r²SCAN+U gives tetragonal FFeMoO4 [P4/nmm, No. 129] a principal EFG component Vzz at the Fe site of 5.07 ×10²¹ V/m², an EFG asymmetry (Fe) of 0.00, a principal EFG component Vzz at the Mo site of 6.85 ×10²¹ V/m², an EFG asymmetry (Mo) of 0.01, an absolute value of eQV_zz/h at the molybdenum nucleus of 3.65 MHz and a maximum molybdenum nuclear quadrupole resonance (NQR) frequency of 1.09 MHz.
r²SCAN+rVV10 predicts that trigonal CdCl6KY [P-31c, No. 163] has a principal EFG component Vzz at the K site of -0.136 ×10²¹ V/m², an EFG asymmetry (K) of 0.00, an absolute value of eQV_zz/h at the potassium nucleus of 0.198 MHz, a maximum potassium nuclear quadrupole resonance (NQR) frequency of 0.099 MHz, a principal EFG component Vzz at the Y site of 0.48 ×10²¹ V/m² and an EFG asymmetry (Y) of 0.00.
r2SCAN predicts that Ba3In4Al2 [C2/m] has a principal EFG component Vzz at the Al site of 1.26 ×10²¹ V/m², an EFG asymmetry (Al) of 0.17, an absolute value of eQV_zz/h at the aluminum nucleus of 4.46 MHz and a maximum aluminum nuclear quadrupole resonance (NQR) frequency of 1.33 MHz.
r2SCAN predicts that orthorhombic BGaO4Sr [Pccn, No. 56] has a principal EFG component Vzz at the Sr site of 3.75 ×10²¹ V/m², an EFG asymmetry (Sr) of 0.83, an absolute value of eQV_zz/h at the strontium nucleus of 27.7 MHz, a maximum strontium nuclear quadrupole resonance (NQR) frequency of 4.34 MHz, a principal EFG component Vzz at the Ga site of 2.40 ×10²¹ V/m² and an EFG asymmetry (Ga) of 0.90.
r²SCAN+rVV10 gives monoclinic AgBi2CsO4 [C2/m, No. 12] a principal EFG component Vzz at the Bi site of -64.5 ×10²¹ V/m², an EFG asymmetry (Bi) of 0.30, an absolute value of eQV_zz/h at the bismuth nucleus of 658 MHz and a maximum bismuth nuclear quadrupole resonance (NQR) frequency of 109 MHz.
r2SCAN predicts that monoclinic Ca2LaO6Pt [P21/c, No. 14] has a principal EFG component Vzz at the Ca site of -2.94 ×10²¹ V/m², an EFG asymmetry (Ca) of 0.91, an absolute value of eQV_zz/h at the calcium nucleus of 2.90 MHz, a maximum calcium nuclear quadrupole resonance (NQR) frequency of 0.566 MHz, a principal EFG component Vzz at the La site of 9.81 ×10²¹ V/m² and an EFG asymmetry (La) of 0.93.
r2SCAN predicts that Y6Ag3Al [P21/m] has a principal EFG component Vzz at the Al site of 0.97 ×10²¹ V/m², an EFG asymmetry (Al) of 0.11, an absolute value of eQV_zz/h at the aluminum nucleus of 3.44 MHz and a maximum aluminum nuclear quadrupole resonance (NQR) frequency of 1.03 MHz.
r2SCAN gives orthorhombic PdPtRhSc [Pmmm, No. 47] a principal EFG component Vzz at the Sc site of -0.62 ×10²¹ V/m², an EFG asymmetry (Sc) of 0.53, an absolute value of eQV_zz/h at the scandium nucleus of 3.31 MHz, a maximum scandium nuclear quadrupole resonance (NQR) frequency of 0.688 MHz, a principal EFG component Vzz at the Rh site of -3.98 ×10²¹ V/m² and an EFG asymmetry (Rh) of 0.25.
r2SCAN predicts that orthorhombic Mg2NiZn [Imm2, No. 44] has a principal EFG component Vzz at the Ni site of -1.44 ×10²¹ V/m², an EFG asymmetry (Ni) of 0.15, an absolute value of eQV_zz/h at the nickel nucleus of 5.63 MHz, a maximum nickel nuclear quadrupole resonance (NQR) frequency of 2.82 MHz, a principal EFG component Vzz at the Zn site of 2.63 ×10²¹ V/m² and an EFG asymmetry (Zn) of 0.17.
r2SCAN predicts that tetragonal Al4Au3GaSr2 [P-4m2, No. 115] has a principal EFG component Vzz at the Sr site of 2.67 ×10²¹ V/m², an EFG asymmetry (Sr) of 0.49, an absolute value of eQV_zz/h at the strontium nucleus of 19.7 MHz, a maximum strontium nuclear quadrupole resonance (NQR) frequency of 3.21 MHz, a principal EFG component Vzz at the Ga site of -7.07 ×10²¹ V/m² and an EFG asymmetry (Ga) of 0.00.
r2SCAN predicts that Na4InIr3S8 [R-3m] has a principal EFG component Vzz at the In site of 6.34 ×10²¹ V/m², an EFG asymmetry (In) of 0.00, an absolute value of eQV_zz/h at the indium nucleus of 118 MHz and a maximum indium nuclear quadrupole resonance (NQR) frequency of 19.7 MHz.
r²SCAN+rVV10 gives orthorhombic AuLaTe2 [Pbcm, No. 57] a principal EFG component Vzz at the La site of -4.59 ×10²¹ V/m², an EFG asymmetry (La) of 0.38, an absolute value of eQV_zz/h at the lanthanum nucleus of 22.9 MHz and a maximum lanthanum nuclear quadrupole resonance (NQR) frequency of 4.83 MHz.